crystal & system & functional & remark & thermochemical threshold E$_{th}$(0 K) [eV] \\
\hline
gas-phase dissociative ionization e⁻ + ZrCp(NMe2) → ZrCp + NMe2⁺ (rearranged) + 2 e⁻ & - & CCSD(T)//ωB97X-D3(BJ) & not checked against measurements; a ground state's spin is unsure & 9.74 \\
the gas-phase dissociative ionization e⁻ + GaCl2(hfac) → GaCl(hfac) + Cl⁺ + 2 e⁻ & hfac: hexafluoroacetylacetonato & PBE0-D3(BJ)//ωB97X-D3(BJ) & not checked against measurements & 17.30 \\